DFT results

r²SCAN predicts that the point defect H_i in ordered In0.2Al0.8N in Cmc21, #36 has a ΔV_rel(H_i) of 6.1 Å³ and a M_tot(host cell + one H atom) − M_tot(host cell) of 0.97 μ_B. r²SCAN predicts that the point defect H_i in LaGd5Al6O18 in P21/m, #11 has a ΔV_rel(H_i) of 5.4 Å³ and a M_tot(host cell + one H atom) − M_tot(host cell) of 0.08 μ_B. r²SCAN+rVV10 predicts that the point defect H_i in Be2SnSiP4 in I-4, #82 has a ΔV_rel(H_i) of 7.4 Å³ and a M_tot(host cell + one H atom) − M_tot(host cell) of 0.00 μ_B. SCAN gives the point defect H_i in antifluorite magnesium germanide in Fm-3m, #225 (remark: in a cell of 12 atoms) a ΔV_rel(H_i) of 3.0 Å³. r²SCAN predicts that the point defect H_i in Y7MoSi8O28 in P1, #1 has a ΔV_rel(H_i) of 8.8 Å³ and a M_tot(host cell + one H atom) − M_tot(host cell) of 1 μ_B. r²SCAN gives interstitial H in Zr2TiN4 in Fd-3m a ΔV_rel(H_i) of 2.2 Å³ and a M_tot(host cell + one H atom) − M_tot(host cell) of 0.00 μ_B. r²SCAN predicts that the point defect H_i in NiGaSi in F-43m, #216 (remark: in a cell of 12 atoms) has a ΔV_rel(H_i) of 2.9 Å³. SCAN gives the point defect H_i in ZnAl2SnP4 in I-4, #82 (remark: in a cell of 16 atoms) a ΔV_rel(H_i) of 13.5 Å³. r²SCAN predicts that the point defect H_i in NiCu2Al3 in P-3m1, #164 has a ΔV_rel(H_i) of 4.5 Å³ and a M_tot(host cell + one H atom) − M_tot(host cell) of 0.00 μ_B. r²SCAN gives the point defect H_i in Sc3Al5O12 in Ia-3d, #230 a ΔV_rel(H_i) of 5.2 Å³ and a M_tot(host cell + one H atom) − M_tot(host cell) of 0.44 μ_B. r²SCAN predicts that the point defect H_i in GdMgAlO4 in P21/c, #14 has a ΔV_rel(H_i) of 2.7 Å³ and a M_tot(host cell + one H atom) − M_tot(host cell) of 0.51 μ_B. r²SCAN gives the point defect H_i in TiRe4Si5 in Cmmm, #65 a ΔV_rel(H_i) of 4.2 Å³ and a M_tot(host cell + one H atom) − M_tot(host cell) of 0.73 μ_B.